Computed values

SrAl12O19 (P63mc) by DFT (r2SCAN) -> total magnetic moment per atom 0.00 μB/atom